Computed values

formula, symmetry, system, method, remark, result
TiV2Ir, "F-43m, #216", -, PBEsol, without LO-TO splitting, highest phonon wavenumber at q = 0 (without LO–TO splitting) 299 cm⁻¹
Sn2Si5Ge7, "I-4m2, #119", "substitutional As impurity at the Ge site (site 1 of 4), sublattice concentration 1/14", MACE-MPA-0 (machine-learned potential), -, energy of substitution 0.16 eV
Zr3RhN, "Cmcm, #63", "(110) facet, 9.4 Å slab", MGGAC, -, electronic DOS in a window of about ±0.2 eV centered on the Fermi energy 0.816 states/eV per atom
InAl2, "P-3m1, #164", "(11-20) facet, 6.0 Å slab", r2SCAN, -, avg. NN distance rNN 2.829 Å; slab thickness d between the centres of the outermost atoms 5.147 Å; smallest interatomic separation 2.714 Å
Fe4Co5, "I4/mmm, #139", "substitutional Mn impurity at the Fe site, sublattice concentration 1/12", r2SCAN, -, electronic DOS in a window of about ±0.4 eV centered on the Fermi energy 0.549 states/eV per atom; spin polarization ratio near the Fermi energy -51.21 %; net magnetic moment of the simulation cell (spin only) 63.15 μB; largest local spin magnetic moment μ_spin 3.425 μB
GeO, "Pca21, #29", "freestanding sheet, 2-layer slab", LAK, -, E_vac − E_VBM 5.57 eV
Zr3SnO8, "P-43m, #215", -, r2SCAN, -, formation energy -3.28 eV per atom
CuAu-ordered CuInS2, -, "substitutional Ti impurity at the In site, sublattice concentration 1/8", r2SCAN, -, unit-cell edge length a 3.931 Å; lattice parameter c 5.435 Å; average distance from the impurity site to the 4 nearest atoms 2.368 Å; relative change in mean atomic volume -1.040 %
HfVO4, P21/c, "(001) surface, 14.6 Å film", PBEsol, -, WF 5.08 eV
Mg8Ag6Sn, "R-3, #148", "(11-20) facet, 8.0 Å slab", r2SCAN, -, avg. NN distance rNN 2.745 Å; slab thickness d between the centres of the outermost atoms 6.244 Å; smallest interatomic separation 2.711 Å
Mg6W3O14N, "Cm, #8", near configuration, vdW-DF2, doubtful: it includes the strain energy of another functional's geometry, energy of the pair relative to the two isolated defects -1.958 eV
LiTiSi2O6, "C2/c, #15", "(001) facet, 7.4 Å slab", r2SCAN+D3(BJ), -, E_vac − E_VBM 4.70 eV